[DFT-PBE] hafnium(III) nitride (P6₃/mmc): ΔE_f = -1.6 eV/atom [experimental value: HfN (Fm-3m): formation enthalpy = -368.84 kJ/mol (298 K)]
[DFT-PBE] shandite Ni₃Pb₂S₂ (remark: doubtful: it includes the strain energy of another functional's geometry): ΔE_f = -0.3 eV/atom
[PET-MAD-S 1.6 (machine-learned potential)] NaAg₄I₅ (C2/m): ΔE_f = -0.6 eV/atom
[DFT-PBE] VCo₂Ni₁₃Ga₄ (P4/mmm): ΔE_f = -0.3 eV/atom
[DFT-PBEsol] IrNi₃Si₄ (Pm): ΔE_f = -0.6 eV/atom
[MACE-MPA-0 (machine-learned potential)] CaMgCuO₃ (Imm2): ΔE_f = -2.1 eV/atom
[PET-OMAD-S (machine-learned potential)] niobium monophosphide (I4₁md): ΔE_f = -1.1 eV/atom
[DFT (LDA)] lithium calcium aluminium fluoride (LiCAF) (remark: doubtful: it includes the strain energy of another functional's geometry): ΔE_f = -3.8 eV/atom
[DFT-PBE] Zn₃SeTe₂ (P-3m1): ΔE_f = -0.2 eV/atom
[PBE+rVV10L] AuCoIn₂Sn₆ (C2) (remark: doubtful: it includes the strain energy of another functional's geometry): ΔE_f = -0.1 eV/atom
[DFT-r2SCAN] MnZn (Pm-3m) (remark: doubtful): ΔE_f = -0.1 eV/atom
[DFT-r2SCAN] ordered Ta₀.₅Nb₀.₅C (P-6): ΔE_f = -0.2 eV/atom
[DFT-PBE] Li2TaVO6 (C2/m) (remark: doubtful: it includes the strain energy of another functional's geometry): ΔE_f = -2.5 eV/atom
[revPBE] dicopper selenide (Cmcm) (remark: doubtful: it includes the strain energy of another functional's geometry): ΔE_f = 0.0 eV/atom [experimental value: Cu2Se (α): formation enthalpy = -59.3 kJ/mol (298.15 K, direct synthesis calorimetry)]
[PBE+D3(BJ)] ordered HfS₀.₅Se₁.₅ (P3m1): ΔE_f = -1.4 eV/atom
[DFT-PBE] LuScTa2O8 (C2): ΔE_f = -3.2 eV/atom
[DFT-PBE] NaNiS2 (C2/c) (remark: doubtful: it includes the strain energy of another functional's geometry): ΔE_f = -0.5 eV/atom
[DFT-PBEsol] HfVCN (P3m1): ΔE_f = -1.0 eV/atom
[DFT-PBEsol] RuPtNiAl3 (P4mm) (remark: doubtful: it includes the strain energy of another functional's geometry): ΔE_f = -0.8 eV/atom
[DFT-PBEsol] MnPtNi (P3m1) (remark: not the ground state): ΔE_f = 0.0 eV/atom
[DFT-PBEsol] KAgGeS₃ (P2₁) (remark: doubtful: it includes the strain energy of another functional's geometry): ΔE_f = -0.6 eV/atom
[PET-MAD-S 1.6+D3(BJ) (machine-learned potential)] CdZnH2F2 (Cmmm): ΔE_f = -1.1 eV/atom
[optB86b-vdW] HfMn₆Sn₄Ge₂ (P6/mmm) (remark: doubtful: it includes the strain energy of another functional's geometry): ΔE_f = -0.2 eV/atom
[DFT-PBE] YAlN₂ (Ima2): ΔE_f = -1.2 eV/atom